First-principles data

* a-InGaZnO4 at a low density of 4.75 g/cm³, O atom (of a hydroxyl; neighbours In at 2.18 Å (which has 5 O), In at 2.20 Å (6 O); H at 0.970 Å; 0.97 Å from the defect) at interstitial H (charge +1; as a hydroxyl; nearest metals In at 2.6 Å, In at 2.6 Å, Ga at 2.8 Å, Zn at 3.4 Å and In at 3.5 Å), broadened by 1 eV, energy scale aligned to the experimental peak of ZnO: r2SCAN with a full core hole (remark: such values missed their lab check; a learned potential made the glass) onset of the O K-edge absorption (where the cross-section reaches 0.25 Mb) 533.12 eV, centroid of the O K-edge absorption (over 528 to 548 eV) 538.97 eV, peak energy of the O K-edge absorption (1st of 3 peaks) 535.2 eV, peak energy of the O K-edge absorption (2nd of 3 peaks) 539.8 eV, peak energy of the O K-edge absorption (3rd of 3 peaks) 545.7 eV
* amorphous In-Zn-O with In:Zn = 1:3, O atom (neighbours Zn at 1.93 Å (which has 4 O), Zn at 1.94 Å (4 O), Zn at 2.05 Å (4 O), In at 2.26 Å (5 O)), quenched sample no. 1, free of defects, convolved with a 1 eV broadening function, energies calibrated on the observed peak of ZnO: r2SCAN with a full core hole (remark: such values missed their lab check; a learned potential made the glass) onset of the O K-edge absorption (where the cross-section reaches 0.25 Mb) 531.88 eV, centroid of the O K-edge absorption (over 528 to 548 eV) 538.88 eV, peak energy of the O K-edge absorption (1st of 3 peaks) 535.7 eV, peak energy of the O K-edge absorption (2nd of 3 peaks) 537.3 eV, peak energy of the O K-edge absorption (3rd of 3 peaks) 545.8 eV
* a-In–Ga–Zn–O with cation ratio In:Ga:Zn = 3:1:2, O atom (neighbours Zn at 1.96 Å (which has 4 O), Zn at 2.06 Å (4 O), In at 2.11 Å (6 O), In at 2.13 Å (5 O)), quenched sample no. 4, free of defects, convolved with a 1 eV broadening function, energies calibrated on the observed peak of ZnO: r2SCAN with a full core hole (remark: such values missed their lab check; a learned potential made the glass) onset of the O K-edge absorption (where the cross-section reaches 0.25 Mb) 532.03 eV, centroid of the O K-edge absorption (over 528 to 548 eV) 538.76 eV, peak energy of the O K-edge absorption (1st of 3 peaks) 534.1 eV, peak energy of the O K-edge absorption (2nd of 3 peaks) 539.7 eV, peak energy of the O K-edge absorption (3rd of 3 peaks) 545.7 eV
* a-In–Ga–Zn–O with cation ratio In:Ga:Zn = 1:3:2, O atom (neighbours Ga at 1.96 Å (which has 5 O), Zn at 1.97 Å (4 O), Zn at 1.98 Å (5 O), Zn at 2.06 Å (4 O); 3.55 Å from the defect) at an O vacancy (charge 0; the missing O was bonded to 1 In, 1 Ga and 2 Zn; nearest metals Ga at 1.4 Å, Zn at 1.4 Å, In at 2.5 Å, Zn at 2.7 Å and Zn at 3.4 Å), broadened by 1 eV, energy scale aligned to the experimental peak of ZnO: r2SCAN with a full core hole (remark: such values missed their lab check; a learned potential made the glass) onset of the O K-edge absorption (where the cross-section reaches 0.25 Mb) 532.19 eV, centroid of the O K-edge absorption (over 528 to 548 eV) 538.96 eV, peak energy of the O K-edge absorption (1st of 2 peaks) 534.4 eV, peak energy of the O K-edge absorption (2nd of 2 peaks) 540.3 eV
* a-In–Ga–Zn–O with cation ratio In:Ga:Zn = 4:2:3, O atom (neighbours Zn at 1.93 Å (which has 4 O), Zn at 2.06 Å (4 O), Zn at 2.07 Å (4 O), In at 2.18 Å (5 O); 2.58 Å from the defect) at an O vacancy (charge +2; the missing O was bonded to 2 In and 2 Zn; nearest metals In at 2.2 Å, Zn at 2.3 Å, Zn at 2.4 Å, In at 2.5 Å and In at 3.4 Å), broadened by 1 eV, energy scale aligned to the experimental peak of ZnO: r2SCAN with half a core hole (remark: such values missed their lab check; a learned potential made the glass) onset of the O K-edge absorption (where the cross-section reaches 0.25 Mb) 531.40 eV, centroid of the O K-edge absorption (over 528 to 548 eV) 538.63 eV, peak energy of the O K-edge absorption (1st of 3 peaks) 534.9 eV, peak energy of the O K-edge absorption (2nd of 3 peaks) 536.8 eV, peak energy of the O K-edge absorption (3rd of 3 peaks) 539.5 eV
* a-In2O3, O atom (neighbours In at 2.11 Å (which has 5 O), In at 2.15 Å (5 O), In at 2.27 Å (6 O), In at 2.36 Å (6 O)), quenched sample no. 1, free of defects, convolved with a 1 eV broadening function, energies calibrated on the observed peak of ZnO: r2SCAN with half a core hole (remark: such values missed their lab check; a learned potential made the glass) onset of the O K-edge absorption (where the cross-section reaches 0.25 Mb) 531.29 eV, centroid of the O K-edge absorption (over 528 to 548 eV) 538.16 eV, peak energy of the O K-edge absorption (1st of 3 peaks) 533.2 eV, peak energy of the O K-edge absorption (2nd of 3 peaks) 537.6 eV, peak energy of the O K-edge absorption (3rd of 3 peaks) 542.9 eV
* a-In–Ga–Zn–O with cation ratio In:Ga:Zn = 5:1:3, random O atom, defect-free: r2SCAN with half a core hole (remark: such values missed their lab check; a learned potential made the glass) onset of the O K-edge absorption (where the cross-section reaches 0.25 Mb, with 1 eV broadening, calibrated to ZnO's measured peak, mean over 32 sites) 531.63 eV, onset of the O K-edge absorption (where the cross-section reaches 0.25 Mb, with 1 eV broadening, calibrated to ZnO's measured peak, lowest of 32 sites) 530.79 eV, onset of the O K-edge absorption (where the cross-section reaches 0.25 Mb, with 1 eV broadening, calibrated to ZnO's measured peak, highest of 32 sites) 533.13 eV, scatter (1σ) of the onset of the O K-edge absorption (over 32 sites) 0.50 eV, onset of the O K-edge absorption (where the cross-section reaches 0.25 Mb, with 1 eV broadening, calibrated to ZnO's measured peak, mean over the 3 sites where it's bonded to 2 In and 1 Ga) 531.92 eV, onset of the O K-edge absorption (where the cross-section reaches 0.25 Mb, with 1 eV broadening, calibrated to ZnO's measured peak, mean over the 3 sites where it's bonded to 2 In, 1 Ga and 1 Zn) 532.17 eV
* a-In–Ga–Zn–O with cation ratio In:Ga:Zn = 10:1:1, O atom (neighbours In at 2.16 Å (which has 5 O), In at 2.16 Å (6 O), In at 2.19 Å (5 O), In at 2.29 Å (5 O)), quenched sample no. 3, free of defects, convolved with a 1 eV broadening function, energies calibrated on the observed peak of ZnO: r2SCAN with a full core hole (remark: such values missed their lab check; a learned potential made the glass) onset of the O K-edge absorption (where the cross-section reaches 0.25 Mb) 531.70 eV, centroid of the O K-edge absorption (over 528 to 548 eV) 538.02 eV, peak energy of the O K-edge absorption (1st of 2 peaks) 533.3 eV, peak energy of the O K-edge absorption (2nd of 2 peaks) 536.1 eV
* a-Ga2O3, O atom (neighbours Ga at 1.86 Å (which has 4 O), Ga at 1.89 Å (5 O), Ga at 2.09 Å (5 O)), quenched sample no. 3, free of defects, convolved with a 1 eV broadening function, energies calibrated on the observed peak of ZnO: LAK with a full core hole on r2SCAN geometries (remark: such values missed their lab check; a learned potential made the glass) onset of the O K-edge absorption (where the cross-section reaches 0.25 Mb) 532.50 eV, centroid of the O K-edge absorption (over 528 to 548 eV) 538.53 eV, peak energy of the O K-edge absorption (1st of 2 peaks) 534.2 eV, peak energy of the O K-edge absorption (2nd of 2 peaks) 537.8 eV
* a-In–Ga–Zn–O with cation ratio In:Ga:Zn = 2:1:2, O atom (neighbours Zn at 1.93 Å (which has 5 O), Zn at 1.95 Å (4 O), Zn at 1.97 Å (4 O)), quenched sample no. 4, free of defects, convolved with a 1 eV broadening function, energies calibrated on the observed peak of ZnO: r2SCAN with half a core hole (remark: such values missed their lab check; a learned potential made the glass) onset of the O K-edge absorption (where the cross-section reaches 0.25 Mb) 531.54 eV, centroid of the O K-edge absorption (over 528 to 548 eV) 538.08 eV, peak energy of the O K-edge absorption (1st of 2 peaks) 535.0 eV, peak energy of the O K-edge absorption (2nd of 2 peaks) 544.6 eV
* a-In–Ga–Zn–O with cation ratio In:Ga:Zn = 2:1:1, O atom (neighbours Zn at 2.03 Å (which has 4 O), Zn at 2.03 Å (4 O), In at 2.13 Å (6 O), In at 2.25 Å (6 O)), quenched sample no. 4, free of defects, convolved with a 1 eV broadening function, energies calibrated on the observed peak of ZnO: LAK with a full core hole on r2SCAN geometries (remark: such values missed their lab check; a learned potential made the glass) onset of the O K-edge absorption (where the cross-section reaches 0.25 Mb) 531.79 eV, centroid of the O K-edge absorption (over 528 to 548 eV) 538.13 eV, peak energy of the O K-edge absorption (1st of 4 peaks) 533.4 eV, peak energy of the O K-edge absorption (2nd of 4 peaks) 535.3 eV, peak energy of the O K-edge absorption (3rd of 4 peaks) 537.4 eV, peak energy of the O K-edge absorption (4th of 4 peaks) 547.0 eV
* a-In–Ga–Zn–O with cation ratio In:Ga:Zn = 1:3:6, O atom (neighbours Zn at 1.89 Å (which has 4 O), Zn at 1.96 Å (4 O), In at 2.05 Å (6 O)), quenched sample no. 4, free of defects, convolved with a 1 eV broadening function, energies calibrated on the observed peak of ZnO: r2SCAN with half a core hole (remark: such values missed their lab check; a learned potential made the glass) onset of the O K-edge absorption (where the cross-section reaches 0.25 Mb) 531.31 eV, centroid of the O K-edge absorption (over 528 to 548 eV) 538.37 eV, peak energy of the O K-edge absorption (1st of 2 peaks) 533.0 eV, peak energy of the O K-edge absorption (2nd of 2 peaks) 537.6 eV
* a-In–Ga–Zn–O with cation ratio In:Ga:Zn = 3:1:1, O atom (of a hydroxyl; neighbours Ga at 2.04 Å (which has 5 O), In at 2.28 Å (5 O), In at 2.34 Å (6 O); H at 0.979 Å; 0.98 Å from the defect) at interstitial H (charge +1; as a hydroxyl; nearest metals Ga at 2.5 Å, Zn at 2.6 Å, In at 2.7 Å, In at 2.9 Å and In at 3.1 Å), broadened by 1 eV, energy scale aligned to the experimental peak of ZnO: r2SCAN with half a core hole (remark: such values missed their lab check; a learned potential made the glass) onset of the O K-edge absorption (where the cross-section reaches 0.25 Mb) 533.53 eV, centroid of the O K-edge absorption (over 528 to 548 eV) 539.86 eV, peak energy of the O K-edge absorption (1st of 2 peaks) 536.7 eV, peak energy of the O K-edge absorption (2nd of 2 peaks) 539.4 eV
* a-In–Ga–Zn–O with cation ratio In:Ga:Zn = 2:2:1, O atom (neighbours Ga at 1.80 Å (which has 4 O), Zn at 2.06 Å (5 O), In at 2.09 Å (6 O)), quenched sample no. 4, free of defects, convolved with a 1 eV broadening function, energies calibrated on the observed peak of ZnO: r2SCAN with a full core hole (remark: such values missed their lab check; a learned potential made the glass) onset of the O K-edge absorption (where the cross-section reaches 0.25 Mb) 531.63 eV, centroid of the O K-edge absorption (over 528 to 548 eV) 538.69 eV, peak energy of the O K-edge absorption (1st of 3 peaks) 533.9 eV, peak energy of the O K-edge absorption (2nd of 3 peaks) 539.3 eV, peak energy of the O K-edge absorption (3rd of 3 peaks) 544.6 eV
* a-In–Ga–Zn–O with cation ratio In:Ga:Zn = 5:1:6, O atom (neighbours Ga at 1.84 Å (which has 4 O), In at 2.21 Å (6 O), In at 2.36 Å (5 O)), quenched sample no. 3, free of defects, convolved with a 1 eV broadening function, energies calibrated on the observed peak of ZnO: r2SCAN with a full core hole (remark: such values missed their lab check; a learned potential made the glass) onset of the O K-edge absorption (where the cross-section reaches 0.25 Mb) 531.52 eV, centroid of the O K-edge absorption (over 528 to 548 eV) 538.05 eV, peak energy of the O K-edge absorption (1st of 4 peaks) 532.9 eV, peak energy of the O K-edge absorption (2nd of 4 peaks) 535.5 eV, peak energy of the O K-edge absorption (3rd of 4 peaks) 536.9 eV, peak energy of the O K-edge absorption (4th of 4 peaks) 540.2 eV
* amorphous In-Ga-O with In:Ga = 1:1, O atom (neighbours In at 2.07 Å (which has 5 O), In at 2.07 Å (6 O), In at 2.08 Å (6 O)), quenched sample no. 2, free of defects, convolved with a 1 eV broadening function, energies calibrated on the observed peak of ZnO: r2SCAN with a full core hole (remark: such values missed their lab check; a learned potential made the glass) onset of the O K-edge absorption (where the cross-section reaches 0.25 Mb) 531.35 eV, centroid of the O K-edge absorption (over 528 to 548 eV) 538.28 eV, peak energy of the O K-edge absorption (1st of 3 peaks) 532.7 eV, peak energy of the O K-edge absorption (2nd of 3 peaks) 539.2 eV, peak energy of the O K-edge absorption (3rd of 3 peaks) 545.6 eV
* amorphous In-Ga-Zn oxide (In:Ga:Zn = 1:1:2), O atom (neighbours Ga at 1.84 Å (which has 4 O), Zn at 2.06 Å (5 O), Zn at 2.08 Å (5 O), Zn at 2.15 Å (4 O)), defect-free, quenched sample 3, 1 eV broadening, energy scale calibrated to ZnO's measured peak: r2SCAN with half a core hole (remark: such values missed their lab check; a learned potential made the glass) onset of the O K-edge absorption (where the cross-section reaches 0.25 Mb) 532.11 eV, centroid of the O K-edge absorption (over 528 to 548 eV) 538.73 eV, peak energy of the O K-edge absorption (1st of 3 peaks) 535.9 eV, peak energy of the O K-edge absorption (2nd of 3 peaks) 537.4 eV, peak energy of the O K-edge absorption (3rd of 3 peaks) 540.1 eV
* amorphous In-Ga oxide (In:Ga = 3:1), O atom (of a hydroxyl; neighbours Ga at 1.92 Å (which has 5 O), In at 2.14 Å (6 O), In at 2.25 Å (6 O); H at 1.021 Å; 1.02 Å from the defect) at interstitial H (charge +1; as a hydroxyl; nearest metals Ga at 2.4 Å, In at 2.5 Å, Ga at 2.5 Å, In at 2.5 Å and In at 2.6 Å), 1 eV broadening, energy scale calibrated to ZnO's measured peak: LAK with a full core hole on r2SCAN geometries (remark: such values missed their lab check; a learned potential made the glass; the structure isn't a minimum in HSE06) onset of the O K-edge absorption (where the cross-section reaches 0.25 Mb) 533.63 eV, centroid of the O K-edge absorption (over 528 to 548 eV) 540.31 eV, peak energy of the O K-edge absorption (1st of 4 peaks) 534.8 eV, peak energy of the O K-edge absorption (2nd of 4 peaks) 539.8 eV, peak energy of the O K-edge absorption (3rd of 4 peaks) 545.3 eV, peak energy of the O K-edge absorption (4th of 4 peaks) 547.0 eV
* amorphous In-Ga-Zn oxide (In:Ga:Zn = 4:1:1), random O atom, defect-free: r2SCAN with half a core hole (remark: such values missed their lab check; a learned potential made the glass) onset of the O K-edge absorption (where the cross-section reaches 0.25 Mb, with 1 eV broadening, calibrated to ZnO's measured peak, mean over 32 sites) 531.75 eV, onset of the O K-edge absorption (where the cross-section reaches 0.25 Mb, with 1 eV broadening, calibrated to ZnO's measured peak, lowest of 32 sites) 530.89 eV, onset of the O K-edge absorption (where the cross-section reaches 0.25 Mb, with 1 eV broadening, calibrated to ZnO's measured peak, highest of 32 sites) 533.05 eV, scatter (1σ) of the onset of the O K-edge absorption (over 32 sites) 0.52 eV, onset of the O K-edge absorption (where the cross-section reaches 0.25 Mb, with 1 eV broadening, calibrated to ZnO's measured peak, mean over the 7 sites where it's bonded to 2 In and 1 Ga) 531.88 eV, onset of the O K-edge absorption (where the cross-section reaches 0.25 Mb, with 1 eV broadening, calibrated to ZnO's measured peak, mean over the 3 sites where it's bonded to 2 In, 1 Ga and 1 Zn) 531.81 eV
* a-In–Ga–Zn–O with cation ratio In:Ga:Zn = 1:1:4, O atom (neighbours Ga at 1.90 Å (which has 4 O), Zn at 2.02 Å (5 O), Zn at 2.07 Å (4 O), Zn at 2.10 Å (5 O); 3.96 Å from the defect) at an O vacancy (charge 0; the missing O was bonded to 1 In, 1 Ga and 1 Zn; nearest metals Ga at 1.4 Å, Zn at 1.5 Å, In at 2.8 Å, Ga at 3.3 Å and Zn at 3.5 Å), broadened by 1 eV, energy scale aligned to the experimental peak of ZnO: LAK with a full core hole on r2SCAN geometries (remark: such values missed their lab check; a learned potential made the glass) onset of the O K-edge absorption (where the cross-section reaches 0.25 Mb) 532.21 eV, centroid of the O K-edge absorption (over 528 to 548 eV) 538.45 eV, peak energy of the O K-edge absorption (1st of 3 peaks) 534.0 eV, peak energy of the O K-edge absorption (2nd of 3 peaks) 538.0 eV, peak energy of the O K-edge absorption (3rd of 3 peaks) 541.9 eV
* amorphous In-Ga-Zn oxide (In:Ga:Zn = 1:2:1), O atom (neighbours Ga at 1.83 Å (which has 4 O), Zn at 1.89 Å (4 O), In at 2.05 Å (5 O)), defect-free, quenched sample 2, 1 eV broadening, energy scale calibrated to ZnO's measured peak: r2SCAN with a full core hole (remark: such values missed their lab check; a learned potential made the glass) onset of the O K-edge absorption (where the cross-section reaches 0.25 Mb) 531.85 eV, centroid of the O K-edge absorption (over 528 to 548 eV) 538.89 eV, peak energy of the O K-edge absorption (1st of 4 peaks) 532.6 eV, peak energy of the O K-edge absorption (2nd of 4 peaks) 535.5 eV, peak energy of the O K-edge absorption (3rd of 4 peaks) 537.6 eV, peak energy of the O K-edge absorption (4th of 4 peaks) 547.4 eV
* amorphous In-Zn oxide (In:Zn = 1:1), O atom (neighbours Zn at 1.91 Å (which has 4 O), Zn at 2.02 Å (5 O), Zn at 2.06 Å (4 O), In at 2.23 Å (6 O)), defect-free, quenched sample 4, 1 eV broadening, energy scale calibrated to ZnO's measured peak: r2SCAN with half a core hole (remark: such values missed their lab check; a learned potential made the glass) onset of the O K-edge absorption (where the cross-section reaches 0.25 Mb) 531.51 eV, centroid of the O K-edge absorption (over 528 to 548 eV) 538.67 eV, peak energy of the O K-edge absorption (1st of 2 peaks) 534.8 eV, peak energy of the O K-edge absorption (2nd of 2 peaks) 543.4 eV